Q: What does SG4 give for FrK2F3 (space group P-3m1, no. 164) (remark: doubtful)?
A: The m_h* (harmonic average over directions) is 5.383 m_0.

Q: What does AK13 give for Rb2MgI4 (space group I4/mmm, no. 139)?
A: The calculated E_g is 4.12 eV.